Computed values

Calculations on Ba2ZrTiO6 (space group #225) with DFT (r2SCAN) yield a ρ of 6.16 g/cc, a ΔE vs. competing phases of 1 meV per atom and a cohesive energy per atom of 6.64 eV per atom.
Calculations on Sn17BSe35F (space group Cm) with r2SCAN+rVV10 yield a ρ of 5.66 g/cc and a cohesive energy per atom of 3.43 eV per atom.
Calculations on α-VIr (space group #65) with r2SCAN+rVV10 yield a ρ of 15.00 g/cc, a ΔE vs. competing phases of -44 meV per atom, a cohesive energy per atom of 6.86 eV per atom and a DOS at the Fermi level of 0.45 per eV per atom.
Calculations on LaAcPtGe (space group #38) with DFT (r2SCAN) yield a ρ of 9.44 g/cc, a ΔE vs. competing phases of 56 meV per atom, a cohesive energy per atom of 5.32 eV per atom and a DOS at the Fermi level of 0.37 per eV per atom.
Calculations on Rh4Ga3Ge (space group #229) with DFT (r2SCAN) yield a ρ of 10.49 g/cc, a ΔE vs. competing phases of 88 meV per atom, a cohesive energy per atom of 4.87 eV per atom and a DOS at the Fermi level of 0.75 per eV per atom.
Calculations on LaTi6Rh3 (space group #63) with DFT (r2SCAN) yield a ρ of 6.83 g/cc, a cohesive energy per atom of 5.40 eV per atom and a DOS at the Fermi level of 0.717 per eV per atom.
With r2SCAN+rVV10, we obtain for TiO(SeO4) (space group #85) a ρ of 4.20 g/cc, a ΔE vs. competing phases of 49 meV per atom and a cohesive energy per atom of 4.89 eV per atom.
Calculations on ZrCu5 (space group #216) with r2SCAN+rVV10 yield a ρ of 8.65 g/cc, a ΔE vs. competing phases of -6 meV per atom, a cohesive energy per atom of 4.58 eV per atom and a DOS at the Fermi level of 0.63 per eV per atom.
Calculations on Y6FeSb2 (space group #25) with r2SCAN+rVV10 yield a ρ of 5.65 g/cc, a ΔE vs. competing phases of 21 meV per atom and a cohesive energy per atom of 4.71 eV per atom.
Calculations on TlAl4As3S2 (space group #115) with r2SCAN+rVV10 yield a ρ of 4.35 g/cc and a cohesive energy per atom of 3.99 eV per atom.
Calculations on NiRhGaGe (space group #146) with DFT (r2SCAN) yield a ρ of 9.45 g/cc, a cohesive energy per atom of 4.66 eV per atom and a DOS at the Fermi level of 0.218 per eV per atom.
With DFT-PBE, we obtain for CsBa4Pt4Au (space group #8) a ρ of 8.36 g/cc, a ΔE vs. competing phases of 45 meV per atom, a cohesive energy per atom of 4.01 eV per atom and a DOS at the Fermi level of 0.31 per eV per atom.
Calculations on CaBe2Ge2-type HoIr2Si2 with DFT (r2SCAN) yield a ρ of 12.24 g/cc, a ΔE vs. competing phases of 29 meV per atom and a DOS at the Fermi level of 0.43 per eV per atom.
With r2SCAN+rVV10, we obtain for Hg2GeO4 (space group #68) a ρ of 9.47 g/cc and a cohesive energy per atom of 3.42 eV per atom.
Calculations on YCu2 (space group P6/mmm) with DFT (r2SCAN) yield a ρ of 6.57 g/cc, a cohesive energy per atom of 4.21 eV per atom and a DOS at the Fermi level of 0.509 per eV per atom.
Calculations on Ba2HfSe4 (space group #139) with r2SCAN+rVV10 yield a ρ of 5.93 g/cc, a ΔE vs. competing phases of 40 meV per atom and a cohesive energy per atom of 5.18 eV per atom.
With DFT-PBE, we obtain for MoPt (space group #51) a ρ of 15.72 g/cc, a ΔE vs. competing phases of -50 meV per atom, a cohesive energy per atom of 6.25 eV per atom and a DOS at the Fermi level of 0.85 per eV per atom. As measured, MoPt (phase not stated) has a density of 15.7 g/cm³ (approximate).
With r2SCAN+rVV10, we obtain for K2Ag3Ca3Br11 (space group #8) a ρ of 4.08 g/cc, a ΔE vs. competing phases of 25 meV per atom and a cohesive energy per atom of 3.44 eV per atom.
With DFT (r2SCAN), we obtain for KPt2P2 (space group #12) a ρ of 7.41 g/cc, a cohesive energy per atom of 4.42 eV per atom and a DOS at the Fermi level of 0.279 per eV per atom.
With r2SCAN+rVV10, we obtain for TiAl3-type Pd3In (space group I4/mmm) a ρ of 11.43 g/cc, a ΔE vs. competing phases of 6 meV per atom, a cohesive energy per atom of 4.50 eV per atom and a DOS at the Fermi level of 0.34 per eV per atom.
Calculations on KSn2H (space group #156) with r2SCAN+rVV10 yield a ρ of 4.14 g/cc and a cohesive energy per atom of 2.76 eV per atom.
With r2SCAN+rVV10, we obtain for Pd3PbH (space group Pm-3m) a ρ of 12.70 g/cc, a ΔE vs. competing phases of 13 meV per atom, a cohesive energy per atom of 4.01 eV per atom and a DOS at the Fermi level of 0.60 per eV per atom.
With DFT (r2SCAN), we obtain for TiMnAs (space group #189) a ρ of 6.70 g/cc, a ΔE vs. competing phases of 25 meV per atom, a cohesive energy per atom of 4.33 eV per atom and a DOS at the Fermi level of 0.52 per eV per atom.
With DFT (r2SCAN), we obtain for BiPO4 (space group #60) a ρ of 6.87 g/cc and a cohesive energy per atom of 4.90 eV per atom. Experiment gives BiPO4 (P21/m) a density of 6.323 g/cm³.
Calculations on Ru4SiP (space group #99) with DFT (r2SCAN) yield a ρ of 9.37 g/cc, a ΔE vs. competing phases of 198 meV per atom, a cohesive energy per atom of 5.79 eV per atom and a DOS at the Fermi level of 0.71 per eV per atom.
Calculations on K2ZrTeO6 (space group R3) with DFT (r2SCAN) yield a ρ of 4.15 g/cc and a cohesive energy per atom of 4.88 eV per atom.
With DFT (r2SCAN), we obtain for NiIn2 (space group #63) a ρ of 8.26 g/cc, a ΔE vs. competing phases of 15 meV per atom, a cohesive energy per atom of 3.33 eV per atom and a DOS at the Fermi level of 0.38 per eV per atom.
Calculations on Ca3SiO5 (space group P4/ncc) with DFT (r2SCAN) yield a ρ of 3.19 g/cc, a ΔE vs. competing phases of 17 meV per atom and a cohesive energy per atom of 6.08 eV per atom. When Ca3SiO5 (hatrurite, R3m) is measured, the density is 3.02 g/cm³ (X-ray density).
Calculations on LiZnSbS4 (space group I-4) with r2SCAN+rVV10 yield a ρ of 3.32 g/cc, a ΔE vs. competing phases of 71 meV per atom and a cohesive energy per atom of 3.29 eV per atom.
With DFT (r2SCAN), we obtain for CoIrGa2 (space group #225) a ρ of 12.44 g/cc, a ΔE vs. competing phases of 33 meV per atom, a cohesive energy per atom of 4.72 eV per atom and a DOS at the Fermi level of 0.25 per eV per atom.
Calculations on ReSbO6 (space group #148) with r2SCAN+rVV10 yield a ρ of 7.10 g/cc, a ΔE vs. competing phases of 36 meV per atom and a cohesive energy per atom of 5.03 eV per atom.
With DFT (r2SCAN), we obtain for TbIn(PO4)2 (space group I-4m2) a ρ of 5.54 g/cc and a ΔE vs. competing phases of 31 meV per atom.